NbMoS4 [Cm, no. 8] by GFN1-xTB (tight binding) (remark: doubtful: it relaxed to a cell whose proportions differ from the given one's by over 8%) -> volume per atom 17 Å^3/atom
Hg2MgZnSe2Te2 [Pmm2, no. 25], 1 + 1 superlattice by PET-OMAD-S (machine-learned potential) -> volume per atom 29 Å^3/atom
lead iodide (PbI2), isolated sheet, two layers, parallel, I over I by SCAN -> conduction band minimum below the vacuum level 3.8 eV
Cd2SSe [P-4m2, no. 115] by PBE+D3(BJ) (remark: doubtful: it includes the strain energy of another functional's geometry) -> ΔHf -0.6 eV atom⁻¹
Sb2SeTe2, isolated sheet, two layers, turned 180°, Te over Sb by PBE+D3(BJ) (remark: doubtful) -> conduction band minimum below the vacuum level 4.9 eV
Zn4Se2TeS [Pm, no. 6], 2 + 2 superlattice by SevenNet-l3i5 (machine-learned potential) -> volume per atom 24 Å^3/atom
Mo4NiPtAg2 [Pmm2], 2 + 2 superlattice by DFT (PBEsol) -> volume per atom 15 Å^3/atom
In2AlGaAs2Bi2 [Pmm2, no. 25], 2 + 2 superlattice by DFT (r2SCAN) (remark: doubtful: it includes the strain energy of another functional's geometry) -> ΔHf -0.2 eV atom⁻¹